Simulation summary

wurtzite ZnO, Sn_i diffusion, q=+2; RPA+ on r²SCAN's orbitals (remark: this method missed its lab check); ΔE_m for migration in the (0 0 1) plane 1.11 eV
SiC, Au migration by the interstitial mechanism, 3C, charge +1; RPA+ on HSE06's orbitals (remark: this method missed its lab check); 3D migration barrier 1.69 eV
Sc2O3, Cu migration by the interstitial mechanism, bixbyite, charge +2, unpaired electrons: 1; hybrid DFT (HSE06) (remark: this method missed its lab check); 3D migration barrier 0.79 eV
zinc-blende BN, K_i diffusion, q=+1; DFT (r2SCAN) (remark: this method missed its lab check); 3D migration barrier 1.49 eV
zircon-type HfSiO4, B_i diffusion, q=-1; DFT (r2SCAN) (remark: this method missed its lab check); migration energy E_m parallel to [0 1 0] 1.32 eV
cesium sodium cobalt chloride Cs2NaCoCl6 (space group Immm, #71), Cl vacancy migration, ion charge: -1, path: the easiest; r²SCAN+U+rVV10 on a learned potential's paths; migration energy barrier 0.77 eV
monoclinic ZrO2, Cr_i diffusion, q=+3, unpaired electrons: 3; hybrid DFT (HSE06); E_mig along [1 0 1] 2.22 eV
rutile TiO2, Br_i diffusion, q=+1; hybrid DFT (HSE06) (remark: this method missed its lab check); 3D migration barrier 1.01 eV
bixbyite In2O3, diffusion of the Be_In-V_In complex, q=-4; DFT (r2SCAN) (remark: The guest and the vacancy have formal charges of one sign, so they may repel, and be kept together only by the definition); 3D migration barrier 1.94 eV; highest transition-state energy among solute hops 1.32 eV
Y3Al5O12, C migration by the interstitial mechanism, garnet, charge +4; hybrid DFT (HSE06) (remark: this method missed its lab check); 3D migration barrier 2.07 eV
GaN, Br migration by the interstitial mechanism, wurtzite, charge +1; RPA+ on r²SCAN's orbitals (remark: In r2SCAN a form with the displaced host atom further from the guest, or the host further rearranged, lies up to 0.2 eV below the lowest compact form; this method missed its lab check); ΔE_m for migration in the (0 0 1) plane 1.03 eV
CaF2 (space group Fm-3m), Au migration by the interstitial mechanism, fluorite-type, charge -1; DFT (r2SCAN) (remark: In r2SCAN a form with the displaced host atom further from the guest, or the host further rearranged, lies up to 0.6 eV below the lowest compact form; The lowest form's or the saddle's largest moves, in the smaller cell and then in HSE06, add up to over 0.8 Å, so HSE06's value is less sure); ΔE_m for migration in the (1 1 1) plane 0.12 eV; upper bound on the 3D migration barrier 0.20 eV
orthorhombic YF3, B_i diffusion, q=-1, unpaired electrons: 2; DFT (r2SCAN) (remark: In HSE06 the form with 0 unpaired electrons is 0.13 eV lower, and its own barrier is 1.29 eV); ΔE_m for migration in the (1 0 0) plane 1.22 eV; upper bound on the 3D migration barrier 1.43 eV
β-Si3N4, Sn_i diffusion, q=0; hybrid DFT (HSE06); E_mig along [0 0 1] 0.10 eV
zinc-blende ZnS, Mo_i diffusion, q=0; hybrid DFT (HSE06) (remark: At the highest saddle the closed shell isn't the lowest electronic state; If the spin changes on the way, to 4 unpaired electrons, the barrier in r2SCAN could be as low as 0.73 eV; If the spin changes on the way, to 4 unpaired electrons, the barrier in HSE06 could be as low as 0.77 eV; If the spin changes on the way, to 2 unpaired electrons, the barrier in r2SCAN in the smaller cell could be as low as 1.20 eV); 3D migration barrier 2.00 eV
monoclinic HfO2, Br_i diffusion, q=+1; hybrid DFT (HSE06); ΔE_m for migration in the (1 0 0) plane 1.71 eV